| Formula | Symmetry | Case | Functional | Remark | Result |
|---|---|---|---|---|---|
| MgSc3Ru2 | P4/mmm | (110) surface, 4.5 Å film | HISS | - | calculated energy band gap 0.00 eV |
| ordered Sn0.25Ge0.5Si0.25Te0.5S1.5 | P1, triclinic | - | r²SCAN | - | average volume per atom 28.2 Å³ per atom |
| CsNaPbF6 | P312, trigonal | - | SevenNet-0 (machine-learned potential) | - | elastic tensor component C44 7.96 GPa; Poisson's ratio ν_H in the Hill approximation 0.284 |
| HfSbTe | Immm, orthorhombic | - | WC+SOC | - | electronic density of states near the Fermi level (within about 0.2 eV) 0.127 states/eV per atom |
| VPt3 | Pm-3m | (311) surface, 4.7 Å film | HSE | - | net spin moment 0.46 μB/atom |
| Na6CdGe2 | C2/m, monoclinic | neutral Na antisite on the Cd site, supercell size: 36 atoms | GGA-PBEsol | doubtful | electronic density of states near the Fermi level (within about 0.4 eV) 0.273 states/eV per atom |
| Mn2Rh6B(111) surface | Fm-3m, cubic | film thickness 4.5 Å | r²SCAN | - | net spin moment 1.15 μB/atom |
| Mn3Rh(111) surface | Pm-3m, cubic | film thickness 8.2 Å | HISS | doubtful: it includes the strain energy of another functional's geometry | surface energy γ 3.11 J m⁻² |
| K2AuCoO4 | Pm | Mn substituting for Co, 1 in 4 | HSE | - | unit-cell edge length a 5.728 angstrom; lattice parameter b 4.398 angstrom; unit-cell parameter c 11.93 angstrom; average bond length at the dopant site (4 nearest neighbors) 1.876 angstrom; relative variation of the volume per atom -0.061 % |
| MgYSn2 | P4/mmm, tetragonal | substitutional Ca on the Mg site, substituted fraction x = 1/8 | GGA-PBEsol | - | substitution energy E_sub -0.34 eV |
| SrAgO2 | P4/mmm, tetragonal | substitutional S on the O site, substituted fraction x = 1/16 | GGA-PBEsol | - | substitution energy E_sub 2.02 eV |
| Sc5As4Se | I4/m, tetragonal | neutral native Sc interstitial, pure-element reservoirs, 30-atom supercell | PET-OMAD-S (machine-learned potential) | - | E_f 4.07 eV |